Calculated properties

Bi₃InSn₂Se₈ (space group No. 12)
functional: HSE06 + spin-orbit coupling
undoped Seebeck coefficient at 300 K: -129 μV/K
undoped Seebeck coefficient at 600 K: -100 μV/K
undoped Seebeck coefficient at 900 K: -83 μV/K